DFT results

Formula	Space group	System	Theory	Remark	Result
Sn4TiS9Se	P1	neutral vacant S site (site 6 of 9), 30-atom simulation cell, with respect to the elemental phases	optB86b-vdW	doubtful: it includes the strain energy of another functional's geometry	defect formation energy 1.8 eV
NiMoSrP2	I-4m2	(100) face, 3.9 Å slab	HSE06	doubtful	electron affinity (EA) 3.7 eV
InTlF3	C2/m	(110) face, 4.2 Å slab	HSEsol	-	calculated smallest valence-to-conduction band gap at the same k-point 4.305 eV
MgSc2N	P63/mmc	(11-20) surface, 8.0 Å film	PBEsol	-	mean density of states in a window of roughly ±0.2 eV centred on EF 0.993 states/eV per atom
CoFe4	Fmmm	(001) face, 9.9 Å slab	HSEsol	-	work function φ 5.0 eV
Au2Nb3	I4/mmm	substitutional Sn on the Au site, 1 of 10 replaced	vdW-DF-cx	doubtful: it includes the strain energy of another functional's geometry	substitutional energy 0.2 eV
2H-tantalum diselenide	P6_3/mmc	-	optB88-vdW	-	mean density of states in a window of roughly ±0.4 eV centred on EF 0.664 states/eV per atom
VScB4	-	slab cut parallel to the (11-20) plane, approximately 8 Å thick, with Y on the outermost Sc sites	PBEsol	-	mean density of states in a window of roughly ±0.2 eV centred on EF 0.308 states/eV per atom
Nb4SbSe8	F-43m	(001) face, 15.8 Å slab	r2SCAN+D3(BJ)	-	work function φ 4.8 eV
Cu5Ag	P4/mmm	-	HSE06	-	mean density of states in a window of roughly ±0.4 eV centred on EF 0.230 states/eV per atom
ordered Cu2ZnSiTe3.5Se0.5	P1	-	HSE06	-	calculated band gap 0.7 eV
Zn12Sb5As3O24	P1	-	LDA	-	me* 1.75 m₀
Si8Ge3Sn5	P1	neutral Si vacancy (site 6 of 8), 32-atom cell, from the pure elements	SevenNet-l3i5 (machine-learned potential)	doubtful: a label or description may not fit the structure that was computed	defect formation energy 0.7 eV
ordered Fe5Ga0.5Al2.5	C2	neutral Fe antisite on the Al site (next to 10 Fe), supercell of 32 atoms	r2SCAN	doubtful: the cells may differ in a second way, such as a distortion that only some of them made, so their differences needn't come from the stated change	mean density of states in a window of roughly ±0.4 eV centred on EF 0.515 states/eV per atom; spin polarization ratio near the Fermi energy -45.08 %; total spin magnetic moment of the cell 51.5 μ_B; maximum atom-resolved spin moment 2.909 μ_B
Y2Sc4InGaC2	I4/mmm	-	HSEsol	-	maximum zone-centre phonon frequency ω_max of the modelled cell 563.5 cm⁻¹; ΔH_mix relative to YSc2InC (P4/mmm) and YSc2GaC (P4/mmm) 3.090 meV/atom; ν (Hill average) 0.167; speed of sound (longitudinal, polycrystalline) 6.764 km/s; transverse acoustic velocity vT in polycrystalline form 4.278 km/s; Debye temperature from elastic constants 520.7 K
AgGaO2	Pna21	(010) surface, 3.5 Å film	r2SCAN+rVV10+SOC	-	electron affinity (EA) 4.6 eV
Ir4Ru	R-3m	(10-11) face, 7.0 Å slab	HSE06	-	mean density of states in a window of roughly ±0.2 eV centred on EF 0.755 states/eV per atom
WNb2Se6	C2/m	-	LDA	-	mean density of states in a window of roughly ±0.4 eV centred on EF 0.352 states/eV per atom
MoCu2Se4	I-42m	neutral vacant Mo site, 35-atom simulation cell, with respect to the elemental phases	r2SCAN+rVV10	-	defect formation energy 3.8 eV
Zn2PdBa	Cmcm	(001) face, 7.6 Å slab	r2SCAN	-	nearest-neighbor distance averaged over all atoms 2.684 Å; height difference between the highest and lowest nuclei in the film 6.232 Å; shortest nearest-neighbor distance 2.500 Å
YCaB2O6	R-3	substitutional Al on the B site, 1 of 8 replaced	SCAN	-	mean density of states in a window of roughly ±0.4 eV centred on EF 0.525 states/eV per atom
AlInScY	F-43m	-	HSE06	doubtful: it includes the strain energy of another functional's geometry	formation energy -0.5 eV atom⁻¹
InGaAl2N4	P3m1	O substituting for N (site 7 of 8), 1 in 24	r2SCAN	-	unit-cell parameter a 3.216 Å; lattice parameter c 21.24 Å; ⟨dNN⟩ (dopant site, 4-fold coordination) 2.077 Å; ΔV_atom/V_atom 0.093 %
AuRbTe	P6_3/mmc	substitutional Sb on the Te site, 1 of 8 replaced	r2SCAN	-	substitutional energy 0.9 eV
ZnCr4C2P	P-6m2	(11-20) face, 5.7 Å slab	MACE-MPA-0 (machine-learned potential)	-	specific surface energy 2.0 J/m^2
Cu4LaSi2	P2/m	-	r2SCAN	-	unit-cell parameter a 4.144 Å; b 4.152 Å; lattice parameter c 6.633 Å; ρ 6.881 g/cm^3; nearest-neighbor distance averaged over all atoms 2.492 Å; average distance d_avg from Cu to the 2 nearest atoms 2.379 Å
barium nickelate	P6_3mc	-	PBEsol+DMFT	-	largest paramagnetic-state d-shell local moment at long times 0.025 μ_B; maximum short-time (τ = 0) d-shell moment 1.181 μ_B
CoLaAs2	C2/m	substitutional Cu on the Co site, 1 of 8 replaced	PBEsol	doubtful	total spin magnetic moment of the cell 3.584 μ_B
FeLa2MgSeS5	P1	-	PBEsol	-	magnetization M 0.2 Bohr magnetons per atom
ordered In0.25Al0.75N	Pm	substitutional O on the N site (site 2 of 8), 1 of 16 replaced	rev-vdW-DF2	-	total spin magnetic moment of the cell 0.925 μ_B; maximum atom-resolved spin moment 0.203 μ_B
Sc8Ni6InSn	P2/m	-	vdW-DF2	-	mean density of states in a window of roughly ±0.4 eV centred on EF 0.737 states/eV per atom
D019 SnTi3	-	substitutional Ge on the Sn site, 1 of 6 replaced	r2SCAN	-	mean density of states in a window of roughly ±0.4 eV centred on EF 1.071 states/eV per atom